{"formula": "wurtzite AlN", "sg": "P63mc", "case": "Zn on Al's site next to interstitial H, charge -1, spin 1/2, about Cs symmetry, nucleus: H with 3 Al at 1.96 to 2.05 Å and 3 N at 2.07 to 2.14 Å, part of the defect and with the most spin", "xc": "hybrid DFT (HSE06)", "remark": "this charge is never the stable one", "¹H principal hyperfine coupling constant (smallest in magnitude) [MHz]": 1128, "intermediate-magnitude principal value of the ¹H hyperfine tensor [MHz]": 1129, "¹H A-tensor principal component of greatest magnitude [MHz]": 1132}
{"formula": "4H-SiC", "sg": "P63mc", "case": "vanadium (V, which isn't a vacancy) on Si's site next to interstitial H, 4H polytype, charge -1, spin 1/2, on the hexagonal site of Si, about Cs symmetry, nucleus: H with 1 V at 1.66 Å and 2 Si at 1.86 to 1.91 Å, part of the defect, 1.66 Å from the atom with the most spin", "xc": "hybrid DFT (HSE06)", "remark": "a mean over unlike nuclei or directions", "¹H principal hyperfine coupling constant (smallest in magnitude) [MHz]": 2.50, "intermediate-magnitude principal value of the ¹H hyperfine tensor [MHz]": -45.0, "¹H A-tensor principal component of greatest magnitude [MHz]": -51.5}
{"formula": "monoclinic gallia", "case": "pair made of iron at the gallium position and interstitial hydrogen (Fe_{Ga}–Hᵢ), charge 0, spin 2, on the Ga site with 6 O at a mean 2.00 Å, about C1 symmetry, nucleus: H with 1 O at 0.99 Å, part of the defect, 3.01 Å from the atom with the most spin", "xc": "hybrid DFT (HSE06)", "¹H principal hyperfine coupling constant (smallest in magnitude) [MHz]": -1.25, "intermediate-magnitude principal value of the ¹H hyperfine tensor [MHz]": -1.79, "¹H A-tensor principal component of greatest magnitude [MHz]": 7.10}
{"formula": "cubic Y2O3", "sg": "Ia-3", "case": "Si on Y's site next to interstitial H, charge +1, spin 1/2, on the Y site with 6 O at a mean 2.28 Å, about C1 symmetry, nucleus: H with 1 O at 1.00 Å and 2 Y at 2.64 to 2.71 Å, part of the defect, 2.1 Å from the atom with the most spin", "xc": "hybrid DFT (HSE06)", "remark": "this charge is never the stable one", "¹H principal hyperfine coupling constant (smallest in magnitude) [MHz]": 46.2, "intermediate-magnitude principal value of the ¹H hyperfine tensor [MHz]": -55.3, "¹H A-tensor principal component of greatest magnitude [MHz]": -56.3}